Σ5 (430)/(100)[001] asymmetric tilt grain boundary in fcc Rh by DFT-r2SCAN => shortest Rh-Rh distance 2.42 Å